First-principles data

Formula  System  Method  Computed smallest direct gap [eV]  expt.
chalcopyrite CuInSe2  (110) surface, 4.1 Å film  HSE06 hybrid DFT  2.260  bulk CuInSe2 (I-42d): band gap = 1.04 eV (298 K)